crystal  symmetry  system  functional  V_Fe formation energy (RPA-corrected) [eV]
Fe4AlSi3  Im-3m, No. 229  neutral Vac_Fe center  r²SCAN with the RPA's correction  1.30